First-principles data

Calculations on the 8-formula-unit BaZrO3 perovskite supercell with 6 Ca substituted for Ba (stress-free crystal modeled by one SQS with P42mc symmetry, pseudocubic lattice constants a ≤ b ≤ c) with r²SCAN+rVV10 (remark: not checked against measurements; the perovskite cell's tilts and polarity may come from its cation order; includes local shifts around the defects) yield a mean Zr polar displacement along the a axis of 0.077 Å, a mean Zr polar displacement ⟨ub⟩ of 0.000 Å and a mean polar off-centring of zirconium along the c axis of 0.000 Å.

With DFT (LDA), we obtain for the perovskite modification of CaZrO3 ((001) film at +3% biaxial strain, space group Cc, pseudocubic axes a ≤ b) (remark: not checked against measurements) a mean Zr polar displacement along the a axis of 0.140 Å, a mean Zr polar displacement ⟨ub⟩ of 0.140 Å, a mean polar off-centring of zirconium along the c axis of 0.096 Å and an ionic polarization P_ion (nominal charges) of 50.1 μC cm⁻².

Calculations on the perovskite modification of PbZrO3 (R3c phase, no external stress, a ≤ b ≤ c in pseudocubic notation) with DFT (LDA) (remark: not checked against measurements) yield a mean Zr polar displacement along the a axis of 0.121 Å, a mean Zr polar displacement ⟨ub⟩ of 0.121 Å and a mean polar off-centring of zirconium along the c axis of 0.121 Å.